First-principles data

DD-PBE0 on HSE06 geometries run on diamond (C), C–B defect pair (Cᵢ–B_C), charge 0, spin 1/2, about Cs symmetry, nucleus: C with 4 C at 1.49 to 1.55 Å, 3.41 Å from the atom with the most spin, mean of 2 alike finished: A_iso(¹³C) = 14.0 MHz, ¹³C anisotropic hyperfine parameter b (A∥ = a + 2b) = 1.61 MHz, ∫(ρ↑ − ρ↓) dV over the atom's Voronoi cell = 0.012 electrons
DD-PBE0 on HSE06 geometries run on 4H-SiC, H–Ga defect pair (Hᵢ–Ga_Si), 4H polytype, charge -1, spin 1/2, on the quasi-cubic site of Si, about Cs symmetry, nucleus: C with 3 Si at 1.85 to 1.87 Å, 1 Ga at 2.01 Å and 1 H at 2.07 Å, 2.07 Å from the atom with the most spin, mean of 2 alike (remark: this charge is never the stable one) finished: A_iso(¹³C) = 27.8 MHz, ¹³C anisotropic hyperfine parameter b (A∥ = a + 2b) = 4.77 MHz, ∫(ρ↑ − ρ↓) dV over the atom's Voronoi cell = 0.045 electrons
HSE06 hybrid DFT run on monoclinic ZrO2 [P21/c], C on O's site next to Sc on Zr's site, charge 0, spin 1/2, on the O site with 3 Zr at a mean 2.09 Å, about C1 symmetry, nucleus: C with 1 O at 1.41 Å, 3 Zr at 2.22 to 2.81 Å and 1 Sc at 2.30 Å, part of the defect and with the most spin (remark: this charge is never the stable one) finished: A_iso(¹³C) = 73.5 MHz, ¹³C anisotropic hyperfine parameter b (A∥ = a + 2b) = 58.6 MHz, ∫(ρ↑ − ρ↓) dV over the atom's Voronoi cell = 0.637 electrons, s-projected spin magnetization within the atom's PAW sphere = 0.021 electrons, spin-up minus spin-down p occupation in the atom's PAW sphere = 0.321 electrons